The As–Be complex (As_Si–Be_Si) in 4H-SiC (4H polytype, charge 0, spin 1/2, on the hexagonal site of Si and the quasi-cubic site of Si, about C1 symmetry, nucleus: As with 4 C at 1.89 to 1.94 Å, part of the defect, 4.51 Å from the atom with the most spin) was studied in DD-PBE0 on HSE06 geometries, where its eQV_zz/h at the ⁷⁵As nucleus equals -43.0 MHz and its Voronoi atomic spin population ρ equals 0.003 electrons.

Ga-site Pd (Pd_Ga) in GaAs (charge -1, spin 1, about C3v symmetry, nucleus: As with 3 Ga at 2.41 Å and 1 Pd at 2.46 Å, 2.46 Å from the atom with the most spin) was studied in PBEsol on HSE06 geometries (remark: the ground state is unsure; sensitive to the k-mesh), where its eQV_zz/h at the ⁷⁵As nucleus equals -72.2 MHz and its Voronoi atomic spin population ρ equals 0.031 electrons.